According to r2SCAN, TiP-type ZrAs in P63/mmc has a phonon-limited resistivity at 300 K along the most conductive direction (r2SCAN) of 32.29 μΩ cm. At the r2SCAN level, antiperovskite La3AlN in Pm-3m, cubic shows a phonon-limited resistivity at 300 K along the most conductive direction (r2SCAN) of 40.87 μΩ cm, a resistivity anisotropy ρ_max/ρ_min (r2SCAN) of 1, an electrical resistivity due to phonon scattering at 77 K, calculated with Ziman's formula and the r2SCAN functional of 7.16 μΩ cm, a temperature coefficient of resistivity (TCR) due to electron-phonon scattering at 300 K, calculated with r2SCAN of 0.362 % per K, an electron transport lifetime τtr at 300 K (Drude model, r2SCAN) of 11.2 fs and an intraband plasma energy at the r2SCAN level of 3.27 eV. According to r2SCAN, L12 TiZn3 has a phonon-limited resistivity at 300 K along the most conductive direction (r2SCAN) of 18.83 μΩ cm, a resistivity anisotropy ρ_max/ρ_min (r2SCAN) of 1, an electrical resistivity due to phonon scattering at 77 K, calculated with Ziman's formula and the r2SCAN functional of 2.69 μΩ cm, a temperature coefficient of resistivity (TCR) due to electron-phonon scattering at 300 K, calculated with r2SCAN of 0.37 % per K, an electron transport lifetime τtr at 300 K (Drude model, r2SCAN) of 10.1 fs and an intraband plasma energy at the r2SCAN level of 5.08 eV. According to r2SCAN, ScAlB4 in P6/mmm, hexagonal has a phonon-limited resistivity at 300 K along the most conductive direction (r2SCAN) of 5.25 μΩ cm, a resistivity anisotropy ρ_max/ρ_min (r2SCAN) of 1.91, an electrical resistivity due to phonon scattering at 77 K, calculated with Ziman's formula and the r2SCAN functional of 0.23 μΩ cm, a phonon-limited temperature coefficient of resistivity α (300 K) of 0.55 % per K, an electron transport lifetime τtr at 300 K (Drude model, r2SCAN) of 18.2 fs and an intraband plasma energy at the r2SCAN level of 5.91 eV. At the r2SCAN level, LaRuSi2 in P21/m shows a phonon-limited resistivity at 300 K along the most conductive direction (r2SCAN) of 36.20 μΩ cm, a resistivity anisotropy ρ_max/ρ_min (r2SCAN) of 1.89, an electrical resistivity due to phonon scattering at 77 K, calculated with Ziman's formula and the r2SCAN functional of 6.05 μΩ cm, a temperature coefficient of resistivity (TCR) due to electron-phonon scattering at 300 K, calculated with r2SCAN of 0.377 % per K, an electron transport lifetime τtr at 300 K (Drude model, r2SCAN) of 9.5 fs and an intraband plasma energy at the r2SCAN level of 3.46 eV. At the r2SCAN level, RbIn4 in I4/mmm, tetragonal shows a phonon-limited resistivity at 300 K along the most conductive direction (r2SCAN) of 17.50 μΩ cm, a resistivity anisotropy ρ_max/ρ_min (r2SCAN) of 3.53, an electrical resistivity due to phonon scattering at 77 K, calculated with Ziman's formula and the r2SCAN functional of 5.10 μΩ cm, a temperature coefficient of resistivity (TCR) due to electron-phonon scattering at 300 K, calculated with r2SCAN of 0.341 % per K, a Drude relaxation time at 300 K of 10.2 fs and an intraband plasma energy at the r2SCAN level of 4.58 eV. According to r2SCAN, Mg2Ni3Si in R-3m, rhombohedral has a phonon-limited resistivity at 300 K along the most conductive direction (r2SCAN) of 6.93 μΩ cm, a resistivity anisotropy ρ_max/ρ_min (r2SCAN) of 3.49, an electrical resistivity due to phonon scattering at 77 K, calculated with Ziman's formula and the r2SCAN functional of 1.40 μΩ cm, a phonon-limited temperature coefficient of resistivity α (300 K) of 0.39 % per K, an electron transport lifetime τtr at 300 K (Drude model, r2SCAN) of 25.8 fs and an intraband plasma energy at the r2SCAN level of 3.79 eV. At the r2SCAN level, PdBe4Cd in F-43m, cubic shows a phonon-limited resistivity at 300 K along the most conductive direction (r2SCAN) of 9.12 μΩ cm, a resistivity anisotropy ρ_max/ρ_min (r2SCAN) of 1, an electrical resistivity due to phonon scattering at 77 K, calculated with Ziman's formula and the r2SCAN functional of 0.88 μΩ cm, a phonon-limited temperature coefficient of resistivity α (300 K) of 0.454 % per K, an electron transport lifetime τtr at 300 K (Drude model, r2SCAN) of 22.7 fs and an intraband plasma energy at the r2SCAN level of 4.86 eV.